First-principles data

Compound & Space group & Method & Theoretical density [g/cc] & Average nearest-neighbor distance [Å] & Mean nearest-neighbour (NN) distance of palladium for a coordination number of 14 [Å] & Mean nearest-neighbour (NN) distance of copper for a coordination number of 14 [Å] \\
\hline
Ta$_3$CuPd & Fmm2 & DFT (r2SCAN) & 14.65 & 2.733 & 2.918 & 2.899 \\